DFT results

We ran r2SCAN meta-GGA on the dilute limit of Sb doping in TiTa2C3 (space group Immm) and found that its dilute heat of solution of Sb is 5.05 eV, its enthalpy of solution of Sb at saturation is 5.05 eV and its Sb impurity relaxation volume Ω_rel is 6.6 Å³.